Calculated properties

Crystal & System & Theory & Remark & Result \\
\hline
amorphous In-Ga-Zn oxide (In:Ga:Zn = 10:1:1) & In atom (neighbours O at 2.15, 2.17, 2.17, 2.19, 2.20 and 2.26 Å; nearest metal Ga at 3.02 Å; 5.28 Å from the defect) at an O vacancy (charge +1; the missing O was bonded to 3 In; nearest metals In at 1.7 Å, In at 2.1 Å, In at 2.7 Å, In at 3.0 Å and In at 3.5 Å) & r²SCAN & a learned potential made the glass; the structure isn't a minimum in HSE06; this form is never the stable one in HSE06 & local s spin magnetization inside the PAW sphere 0.001 electrons; p component of the local spin magnetization in the PAW sphere 0.001 electrons; net spin of d character in the atom's projector augmented-wave sphere 0.001 electrons \\
non-crystalline In–Ga–Zn oxide with [In]:[Ga]:[Zn] = 5:1:3 & In atom (bonded to 5 O and 1 H; to 5 O without the defect; 2.31 Å from the defect) at an O vacancy holding one H (charge +1; as H on metal; the missing O was bonded to 3 In and 1 Zn; nearest metals Zn at 1.6 Å, In at 2.1 Å, In at 2.6 Å, Zn at 3.0 Å and In at 3.0 Å) & r²SCAN & such values missed their lab check, which had only other elements; a learned potential made the glass & C_Q(¹¹⁵In) 309 MHz; asymmetry parameter of the nuclear quadrupole interaction 0.34 \\
non-crystalline SiO2 with 4.1 surface OH groups per square nanometer & MoF6 adsorbed on a full inhibitor layer of acetylacetone (enol) (bound by Hacac → C5H7O2* + H*; 0.7 per nm²), supercell area 1.45 nm², p_gas = 10 Pa & transition-state theory on r2SCAN+rVV10 & not checked against measurements; one patch of a glass that a learned potential made; the slab has a lower form; with estimated vibrations & log10(θ) at adsorption-desorption equilibrium for the intact molecule, 400 °C, reactions ignored -6.8 \\
clean Ru(0001) & methoxo(methyl)bis(methylcyclopentadienyl)hafnium adsorbed on a full inhibitor layer of pyridine (bound by pyridine → pyridine*; 2.5 per nm²), less one molecule per cell,, 1.57 nm² of surface per supercell & transition-state theory on rev-vdW-DF2//r2SCAN+rVV10 & not checked against measurements; with estimated vibrations & Arrhenius Ea for molecular desorption at 250 °C 1.31 eV; log10[k_des,mol (s⁻¹)] at 150 °C 5.7; log10[k_des,mol (s⁻¹)] at 250 °C 8.8; log10[k_des,mol (s⁻¹)] at 350 °C 10.8 \\
CH2CH adsorbed on the Mo(321) surface & - & r2SCAN+rVV10//rev-vdW-DF2 & the same calculation in rev-vdW-DF2 missed its lab check; some starts fell apart, so it may be short-lived & formation energy relative to CH4(g) and H2(g) 0.87 eV \\
pristine tetragonal SrTiO3(001) with TiO2 termination & etch step *OH + *OH → *O + H2O(g) (H2O forming from OH and a neighbouring OH; once the site has reacted with 2 HBr), periodic surface cell, 1.21 nm² in area & r2SCAN+rVV10 & the initial surface may have a lower form & zero-point-energy contribution to the activation barrier -0.08 eV; ZPE correction to ΔEr to the separated products -0.10 eV \\
isolated neutral Y–Sn atom pair & energies in the center-of-mass system, collision at zero impact parameter, lowest state found & scalar-relativistic PBE0 & not checked against measurements & r_min at 1000 eV 0.696 Å; r_min at 3000 eV 0.4899 Å \\
hydroxyl-covered monoclinic HfO2(-111) with OH densities of 2.3 nm⁻² (terminal) and 2.3 nm⁻² (bridging) & Ru atom (in C8H8O2Ru; bonded to 6 C, and to O of the surface) of the adsorbed product of the step Ru(chd)(CO)3 → Ru(chd)(CO)2* + CO (chd = 1,3-cyclohexadiene), 0.76 nm⁻² coverage & r2SCAN ΔSCF on r2SCAN+rVV10 geometries & its lab check passed, but had no case like this; its calibration, in a metal, may not carry over; the product may have lower forms; less sure for a transition metal in a compound & Ru 3d5/2 core ionization energy (relative to the vacuum level of the surface with no adsorbate, calibrated using one experimental peak) 286.29 eV \\